PET-OMat-S (machine-learned potential) gives ordered CdSe0.5Te0.5 (P3m1) (+1.5% isotropic strain within the (0001) plane) a lowest optical phonon frequency at Γ (imaginary shown as negative) of 32.66 cm⁻¹.
PET-OMat-S (machine-learned potential) gives ordered CdSe0.75S0.25 (P-43m) a lowest optical phonon frequency at Γ (imaginary shown as negative) of 43.85 cm⁻¹.